First-principles data

| Formula | Space group | Theory | Result |
|---|---|---|---|
| cubic SrAg3 | Pm-3m, cubic | PBE | calculated electronic band gap 0.00 eV |
| trigonal ZrWC | P3m1, trigonal | PBE | average DOS within approximately ±0.2 eV of the Fermi level 0.500 states/eV per atom; mean Fermi speed 2.109 10⁵ m/s; orientationally averaged unscreened plasma frequency 1.500 eV; basal-plane Drude plasma energy ħω_p 1.488 eV; c-axis Drude plasma frequency 1.525 eV; orientationally averaged ρλ figure of merit 49.42 10⁻¹⁶ Ω m² |
| antifluorite lithium sulfide | - | GLLB-SC | calculated lowest direct bandgap 7.040 eV |
| HfTa3C4 | P4/mmm | BLYP | ΔHf -0.76 eV per atom |